DFT (r2SCAN) run on diamond cubic Si (space group Fd-3m), Au on Si's site next to Sn on Si's site, charge -1 (remark: such values missed their lab check; one k-point can split like atoms by about 0.3 eV; the frozen core may make Si's shifts 10 to 20% too large) finished: mean Si 2p BE shift vs. defect-free bulk in the initial-state approximation (2 atoms 4.1 Å from the defect centre, higher-valued of 2 groups at this distance) = -0.25 eV, mean initial-state Si 2p binding energy shift of 2 atoms at 4.6 Å from the defect centre, relative to the pristine crystal = -0.21 eV, ΔE_B(Si 2p) w.r.t. perfect bulk (initial-state approx., 1 atom, 4.7 Å from defect center) = -0.38 eV, ΔE_B(Si 2p) w.r.t. perfect bulk (initial-state approx., 1 atom, 5.1 Å from defect center) = -0.11 eV